Computed values

Crystal  Symmetry  Case  Theory  Unit-cell edge length a [Å]  Average distance from the dopant site to its 12 nearest neighbors [Å]  Change in average atomic volume [%]
V6IrAl  Pm-3  Ru substituting for Ir, 1 in 4  r²SCAN  4.758  2.650  -0.145